DFT results

Task: estimate the DD-PBE0 result for interstitial O in amorphous In-Zn oxide (In:Zn = 2:1) (mean over sites) (remark: a learned potential made the glass; not checked against measurements, and a related check on crystals missed).
Answer: transition level below conduction band (0/-2) 0.84 eV and transition level above valence band (0/-2) 1.73 eV

Q: What does HISS give for one Cl atom replacing one O atom in a-InGaZnO₄ at a reduced density of 5.24 g/cm³ (at an O site originally bonded to Ga at 1.84 Å, Ga at 1.84 Å, Zn at 2.04 Å) (remark: a learned potential made the glass; not checked against measurements; one site in one model)?
A: The transition level below conduction band (+1/-1) is -0.48 eV.

Q: What does HISS give for oxygen interstitial (O_i) in amorphous In-Ga oxide with In:Ga = 1:5 (at a site where it rests at charge 0 as a peroxide ion, with O bonded to Ga at 1.97 Å, Ga at 2.01 Å, and O bonded to Ga at 1.92 Å, Ga at 2.02 Å) (remark: a learned potential made the glass; not checked against measurements, and a related check on crystals missed; a single hole may be bound too weakly; one site in one model)?
A: The transition level below conduction band (0/-1) is 0.90 eV, the transition level below conduction band (-1/-2) is 2.64 eV, the transition level above valence band (0/-1) is 3.14 eV and the transition level above valence band (-1/-2) is 1.40 eV.

Q: What does HISS give for O_i defect in amorphous In-Ga-Zn oxide, cation ratio In:Ga:Zn = 2:1:3 (at a site where it rests at charge 0 as a peroxide ion, with O bonded to In at 2.16 Å, In at 2.25 Å, In at 2.29 Å, and O bonded to Zn at 2.07 Å, Zn at 2.10 Å) (remark: a learned potential made the glass; not checked against measurements, and a related check on crystals missed; one site in one model; includes a lasting rearrangement of the glass)?
A: The transition level below conduction band (0/-2) is 1.15 eV and the transition level above valence band (0/-2) is 2.00 eV.

Task: estimate the HSE06 result for N_O in amorphous In-Ga-Zn-O (In:Ga:Zn = 3:1:2) (at an O site originally bonded to Ga at 1.85 Å, Zn at 2.02 Å, Zn at 2.05 Å, In at 2.11 Å) (remark: a learned potential made the glass; not checked against measurements, and a related check on crystals missed; a single hole may be bound too weakly; one site in one model).
Answer: transition level below conduction band (0/-1) 0.74 eV and transition level above valence band (0/-1) 1.41 eV

Task: estimate the HSE06 result for oxygen interstitial (O_i) in amorphous Ga-Zn oxide with Ga:Zn = 2:1 (at a site where it rests at charge 0 as a peroxide ion, with O bonded to Ga at 1.89 Å, Ga at 2.00 Å, Zn at 2.45 Å, and O bonded to Zn at 1.97 Å, Ga at 2.07 Å) (remark: a learned potential made the glass; not checked against measurements, and a related check on crystals missed; the RPA puts such levels lower in energy; one site in one model).
Answer: transition level below conduction band (0/-2) 1.43 eV

Task: estimate the DD-PBE0 result for N on O's site in amorphous In-Ga oxide (In:Ga = 1:2) (at an O site originally bonded to Ga at 1.78 Å, In at 2.05 Å, In at 2.12 Å) (remark: a learned potential made the glass; not checked against measurements, and a related check on crystals missed; a single hole may be bound too weakly; one site in one model; includes a lasting rearrangement of the glass).
Answer: transition level below conduction band (+1/0) 2.61 eV and transition level above valence band (+1/0) 1.24 eV

Q: What does DD-PBE0 give for interstitial O₂ in an amorphous In–Ga–Zn oxide with atomic ratio In:Ga:Zn = 5:1:3 (at a site beside a void where it rests at charge 0 as a triplet O2 molecule, with O bonded to no metal, and O bonded to no metal) (remark: a learned potential made the glass; not checked against measurements, and a related check on crystals missed; one site in one model)?
A: The transition level below conduction band (0/-1) is 0.73 eV.

Q: What does r²SCAN give for one N atom replacing one O atom in amorphous In-Ga oxide (In:Ga atomic ratio 2:1) (at an O site originally bonded to Ga at 1.90 Å, In at 2.03 Å, In at 2.18 Å) (remark: a learned potential made the glass; not checked against measurements, and a related check on crystals missed; the RPA puts such levels lower in energy; one site in one model)?
A: The transition level below conduction band (+1/-1) is -0.02 eV.

Task: estimate the HISS result for N on O's site in amorphous In-Ga-Zn oxide (In:Ga:Zn = 1:3:2) (at an O site originally bonded to Ga at 1.82 Å, Ga at 1.83 Å, Zn at 1.99 Å) (remark: a learned potential made the glass; not checked against measurements, and a related check on crystals missed; one site in one model).
Answer: transition level below conduction band (+1/-1) 1.72 eV and transition level above valence band (+1/-1) 2.11 eV

Task: estimate the HSE06 result for oxygen interstitial (O_i) in amorphous Ga-Zn oxide with Ga:Zn = 1:5 (at a site where it rests at charge 0 as a peroxide ion, with O bonded to Zn at 1.93 Å, Zn at 1.95 Å, and O bonded to Zn at 1.95 Å, Ga at 1.98 Å) (remark: a learned potential made the glass; not checked against measurements, and a related check on crystals missed; a single hole may be bound too weakly; one site in one model).
Answer: transition level below conduction band (0/-1) 0.44 eV, transition level below conduction band (-1/-2) 1.60 eV, transition level above valence band (0/-1) 2.07 eV and transition level above valence band (-1/-2) 0.91 eV

Q: What does r²SCAN give for a hole-induced peroxide defect (self-trapped holes, net charge +2) in amorphous In-Ga-Zn oxide of atomic ratio In:Ga:Zn = 5:1:6 (on atoms within a few Å of an O site at the top of the valence band, originally bonded to Zn at 1.87 Å, Zn at 1.87 Å, Zn at 1.93 Å) (remark: a learned potential made the glass; not checked against measurements, and a related check on crystals missed; one site in one model; the holes would rather be in the valence band)?
A: The transition level below conduction band (+2/0) is 1.25 eV and the transition level above valence band (+2/0) is -0.28 eV.